Simulation summary

HSEsol gives Ta₃TiC₂Pb₂ (space group P3m1) (constrained to the Ta₃TiC₂Ge₂ lattice) a density of states within about 0.2 eV of the Fermi level of 0.257 states/eV per atom. HSE predicts that CoPtCuAl₆ (space group P4mm) has a density of states within about 0.2 eV of the Fermi level of 0.344 states/eV per atom. GGA-PBEsol gives AgScInAl (space group Pmmm) (ε_[010] = +1.5%, uniaxial) a density of states within about 0.2 eV of the Fermi level of 0.535 states/eV per atom, a mean Fermi velocity of 5.978 10⁵ m/s, an energy relative to the unstrained cell of 1.313 meV/atom and a uniaxial stress, positive in tension of 1.563 GPa. vdW-DF3-opt1 gives Ti₂W₃Ni (space group C2) (under 8 GPa) a density of states within about 0.2 eV of the Fermi level of 0.965 states/eV per atom. HSEsol gives BaRh₃Cu₂ (space group P6/mmm) a density of states within about 0.2 eV of the Fermi level of 0.678 states/eV per atom, a shear modulus (Hill average) of 50.53 GPa, a Young's modulus (Hill average) of 135.0 GPa, an elastic constant C11 of 195.2 GPa, an elastic constant C12 of 120.1 GPa and an elastic constant C13 of 96.76 GPa. rev-vdW-DF2 gives CoPtPd₂Si₅ (space group P3m1) a density of states within about 0.2 eV of the Fermi level of 0.379 states/eV per atom. r²SCAN gives La₂Pt₃Hg₃ (space group Amm2) a density of states within about 0.2 eV of the Fermi level of 0.480 states/eV per atom. LDA+SOC gives α-SnO (space group P4/nmm) (-1.2% uniaxial strain along [110]) a density of states within about 0.2 eV of the Fermi level of 0.054 states/eV per atom.